Simulation summary

v2-sregTM predicts that tetragonal Rh<sub>2</sub>PdAuNi<sub>4</sub>Ge<sub>4</sub> (I4mm) (biaxial ε<sub>∥</sub> = +1.6%, (001) plane) has a density of states N(E) averaged over approximately E<sub>F</sub> ± 0.4 eV of 0.346 states/eV per atom.

SevenNet-l3i5 (machine-learned potential) gives orthorhombic Hf<sub>4</sub>N<sub>4</sub>SO (Cmmm) an incompressibility of 124 GPa.

PBEsol predicts that hexagonal Ta<sub>2</sub>W<sub>3</sub>N<sub>5</sub> (P-6m2) has an elastic tensor component C<sub>33</sub> of 755.4 GPa, an elastic tensor component C<sub>44</sub> of 161.1 GPa, a ν<sub>H</sub> of 0.276, a longitudinal sound velocity v<sub>l</sub> (polycrystalline) of 6.436 km/s, a v<sub>t</sub> (polycrystal) of 3.580 km/s and a Debye temperature derived from elastic moduli of 545.9 K.

PBEsol predicts that monoclinic Ga<sub>5</sub>P<sub>3</sub>As<sub>2</sub> (Cm) (pressurized to 1 GPa) has a mean atomic volume of 20.8 Å³/atom.

r2SCAN gives orthorhombic V<sub>4</sub>C<sub>3</sub> (Cmmm) an intrinsic resistivity at 300 K of 29.9 μΩ·cm.

HSE06 gives Li3SbSe4 (I-42m) (on the lattice of Li3SbS4) a calculated band gap of 2.36 eV.

HSE06 predicts that orthorhombic BaLi<sub>3</sub> (Pmmm) has a calculated band gap of 0.00 eV.

TM gives orthorhombic Mg<sub>5</sub>Au<sub>3</sub> (Cmmm) a density of states N(E) averaged over approximately E<sub>F</sub> ± 0.2 eV of 0.281 states/eV per atom.

HSE06 gives tetragonal Ti<sub>3</sub>MoCuNi (I4/mmm) (biaxial ε<sub>∥</sub> = -1%, (110) plane) a density of states N(E) averaged over approximately E<sub>F</sub> ± 0.4 eV of 0.777 states/eV per atom, a strain energy E<sub>s</sub> of 1.575 meV/atom and an average in-plane normal stress (+ tensile, − compressive) of -1.934 GPa.

r2SCAN gives tetragonal Zr<sub>2</sub>N<sub>2</sub>O (I4/mmm) a unit-cell parameter a of 4.014 Å, a unit-cell parameter c of 11.06 Å, a theoretical density of 4.220 g/cm^3 and a mean nearest-neighbour distance of 2.043 Å.

LDA gives C15b Laves phase MgCu<sub>4</sub>Sn (biaxial ε<sub>∥</sub> = +2%, (001) plane) a density of states N(E) averaged over approximately E<sub>F</sub> ± 0.2 eV of 0.151 states/eV per atom, a strain energy E<sub>s</sub> of 6.625 meV/atom and an average in-plane normal stress (+ tensile, − compressive) of 3.859 GPa.

WC gives cubic Mg<sub>3</sub>Ca (Pm-3m) a calculated band gap of 0.00 eV.

PET-MAD-S 1.6 (machine-learned potential) gives rhombohedral La<sub>2</sub>Zr<sub>3</sub>Zn<sub>2</sub> (R3m) a mean atomic volume of 24.5 Å³/atom.

HSE06 predicts that trigonal AlSnTe<sub>3</sub> (P-31m) has a calculated smallest direct gap of 1.329 eV.

LDA predicts that InGa2AlN2As2 (Pm) (at 4 GPa) has a mean atomic volume of 16.3 Å³/atom.

PBEsol gives orthorhombic TiWCoCu (Pmmm) a density of states N(E) averaged over approximately E<sub>F</sub> ± 0.4 eV of 0.895 states/eV per atom and an ω<sub>max</sub>(Γ) of the simulation cell of 333.4 cm⁻¹.